DFT results

Sr$_{2}$LaSc$_{3}$Sn$_{2}$O$_{12}$ (#146) by r2SCAN meta-GGA → electron effective mass 0.90 m_e
Bi$_{3}$SbS$_{8}$ (#8) by r2SCAN+D3(BJ) → electron effective mass 0.48 m_e
ScGaAl$_{8}$N$_{10}$ (#8) by BEEF-vdW → electron effective mass 0.50 m_e
Sc3Ga5N8 (I-4m2) by GGA-PBEsol → electron effective mass 0.26 m_e